First-principles data

Task: estimate the PBEsol on r2SCAN geometries result for Cr dissolved in NiSi2 (nickel disilicide) (Fm-3m) (rich limits from the elemental reference phases or the onset of spontaneous vacancy formation, neglecting secondary compound phases) (remark: not checked against measurements).
Answer: equilibrium activation energy for diffusion by the interstitial mechanism, relative to its most stable site (Ni-rich limit) 4.84 eV and equilibrium activation energy for diffusion by the interstitial mechanism, relative to its most stable site (Si-rich limit) 5.39 eV

Task: estimate the PBEsol on r2SCAN geometries result for dissolved Ga in IrO2 (P42/mnm) (rich limits set by the pure elements or spontaneous vacancies, ignoring other compounds) (remark: not checked against measurements).
Answer: equilibrium activation energy for diffusion by the interstitial mechanism, relative to its most stable site (Ir-rich limit) 5.37 eV and equilibrium activation energy for diffusion by the interstitial mechanism, relative to its most stable site (O-rich limit) 8.03 eV

Task: estimate the optB86b-vdW on r2SCAN geometries result for dissolved Cr in Mo2C (Pbcn) (rich limits set by the pure elements or spontaneous vacancies, ignoring other compounds) (remark: not checked against measurements).
Answer: equilibrium activation energy for diffusion by the interstitial mechanism, relative to its most stable site (Mo-rich limit) 4.62 eV and equilibrium activation energy for diffusion by the interstitial mechanism, relative to its most stable site (C-rich limit) 4.90 eV

Task: estimate the RPBE on r2SCAN geometries result for Sn dissolved in MoN (molybdenum mononitride) (Pnma) (rich limits from the elemental reference phases or the onset of spontaneous vacancy formation, neglecting secondary compound phases) (remark: not checked against measurements; the perfect host can distort, which makes this less sure; this route is in doubt).
Answer: equilibrium activation energy for diffusion by the interstitial mechanism, relative to its most stable site (Mo-rich limit) 9.17 eV and equilibrium activation energy for diffusion by the interstitial mechanism, relative to its most stable site (N-rich limit) 9.61 eV

Q: What does r2SCAN give for dissolved Sn in TaSi2 (P6222) (rich limits set by the pure elements or spontaneous vacancies, ignoring other compounds) (remark: not checked against measurements)?
A: The equilibrium activation energy for diffusion by the interstitial mechanism, relative to its most stable site (Ta-rich limit) is 6.96 eV and the equilibrium activation energy for diffusion by the interstitial mechanism, relative to its most stable site (Si-rich limit) is 6.28 eV.

Q: What does r2SCAN give for Na dissolved in Nb2N (diniobium nitride) (P-31m) (rich limits from the elemental reference phases or the onset of spontaneous vacancy formation, neglecting secondary compound phases) (remark: not checked against measurements)?
A: The equilibrium activation energy for diffusion by the interstitial mechanism, relative to its most stable site (Nb-rich limit) is 5.65 eV and the equilibrium activation energy for diffusion by the interstitial mechanism, relative to its most stable site (N-rich limit) is 7.23 eV.

Q: What does RPBE on r2SCAN geometries give for Cr dissolved in TiSi2 (titanium disilicide) (Cmcm) (rich limits from the elemental reference phases or the onset of spontaneous vacancy formation, neglecting secondary compound phases) (remark: not checked against measurements)?
A: The equilibrium activation energy for diffusion by the interstitial mechanism, relative to its most stable site (Ti-rich limit) is 4.53 eV and the equilibrium activation energy for diffusion by the interstitial mechanism, relative to its most stable site (Si-rich limit) is 4.54 eV.

Q: What does r2SCAN give for Re dissolved in VN (vanadium nitride) (P-6m2) (rich limits from the elemental reference phases or the onset of spontaneous vacancy formation, neglecting secondary compound phases) (remark: not checked against measurements; this route is in doubt)?
A: The equilibrium activation energy for diffusion by the interstitial mechanism, relative to its most stable site (V-rich limit) is 11.89 eV and the equilibrium activation energy for diffusion by the interstitial mechanism, relative to its most stable site (N-rich limit) is 14.60 eV.

Task: estimate the r2SCAN result for In dissolved in TiN (titanium nitride) (Fm-3m) (rich limits from the elemental reference phases or the onset of spontaneous vacancy formation, neglecting secondary compound phases) (remark: not checked against measurements).
Answer: equilibrium activation energy for diffusion by the interstitial mechanism, relative to its most stable site (Ti-rich limit) 11.03 eV and equilibrium activation energy for diffusion by the interstitial mechanism, relative to its most stable site (N-rich limit) 13.24 eV

Q: What does r2SCAN give for dissolved Ir in Ni2Si (Pnma) (rich limits set by the pure elements or spontaneous vacancies, ignoring other compounds) (remark: not checked against measurements; the whole cell distorts, so it may depend on the cell's size; this route is in doubt)?
A: The equilibrium activation energy for diffusion by the interstitial mechanism, relative to its most stable site (Ni-rich limit) is 4.89 eV and the equilibrium activation energy for diffusion by the interstitial mechanism, relative to its most stable site (Si-rich limit) is 5.68 eV.

Q: What does optB86b-vdW on r2SCAN geometries give for Sb dissolved in V2N (divanadium nitride) (P-31m) (rich limits from the elemental reference phases or the onset of spontaneous vacancy formation, neglecting secondary compound phases) (remark: not checked against measurements)?
A: The equilibrium activation energy for diffusion by the interstitial mechanism, relative to its most stable site (V-rich limit) is 4.45 eV and the equilibrium activation energy for diffusion by the interstitial mechanism, relative to its most stable site (N-rich limit) is 6.10 eV.

Q: What does PBEsol on r2SCAN geometries give for Mn dissolved in IrSi (iridium monosilicide) (Pnma) (rich limits from the elemental reference phases or the onset of spontaneous vacancy formation, neglecting secondary compound phases) (remark: not checked against measurements)?
A: The equilibrium activation energy for diffusion by the interstitial mechanism, relative to its most stable site (Ir-rich limit) is 2.81 eV and the equilibrium activation energy for diffusion by the interstitial mechanism, relative to its most stable site (Si-rich limit) is 4.27 eV.

Q: What does r2SCAN give for Ga dissolved in NbC (niobium monocarbide) (Fm-3m) (rich limits from the elemental reference phases or the onset of spontaneous vacancy formation, neglecting secondary compound phases) (remark: not checked against measurements; this route is in doubt)?
A: The equilibrium activation energy for diffusion by the interstitial mechanism, relative to its most stable site (Nb-rich limit) is 7.44 eV and the equilibrium activation energy for diffusion by the interstitial mechanism, relative to its most stable site (C-rich limit) is 7.51 eV.

Task: estimate the RPBE on r2SCAN geometries result for Mo dissolved in TaN (tantalum nitride) (P-62m) (rich limits from the elemental reference phases or the onset of spontaneous vacancy formation, neglecting secondary compound phases) (remark: not checked against measurements; may not be converged with the cell's size; this route is in doubt).
Answer: equilibrium activation energy for diffusion by the interstitial mechanism, relative to its most stable site (Ta-rich limit) 9.31 eV and equilibrium activation energy for diffusion by the interstitial mechanism, relative to its most stable site (N-rich limit) 11.28 eV

Q: What does r2SCAN give for Pd dissolved in MoP (molybdenum phosphide) (P-6m2) (rich limits from the elemental reference phases or the onset of spontaneous vacancy formation, neglecting secondary compound phases) (remark: not checked against measurements)?
A: The equilibrium activation energy for diffusion by the interstitial mechanism, relative to its most stable site (Mo-rich limit) is 5.26 eV and the equilibrium activation energy for diffusion by the interstitial mechanism, relative to its most stable site (P-rich limit) is 6.68 eV.

Q: What does PBEsol on r2SCAN geometries give for Zn dissolved in Ni3Si (trinickel silicide) (Pm-3m) (rich limits from the elemental reference phases or the onset of spontaneous vacancy formation, neglecting secondary compound phases) (remark: not checked against measurements)?
A: The equilibrium activation energy for diffusion by the interstitial mechanism, relative to its most stable site (Ni-rich limit) is 5.14 eV and the equilibrium activation energy for diffusion by the interstitial mechanism, relative to its most stable site (Si-rich limit) is 4.92 eV.